Ti3Mo3Ge2Si in P-62m, +2% uniaxial strain along [0001], other dimensions held / HSE / calculated band gap 0.0 eV
monoclinic Pt₃CdAg in No. 10 / GGA-PBEsol / energy of formation -0.1 eV/atom
NaAuI2 in P63/mmc / GGA-PBEsol / static permittivity 5
triclinic Ti₂NiAl₉ in No. 2 / PET-OMat-S (machine-learned potential) / bulk modulus 96 GPa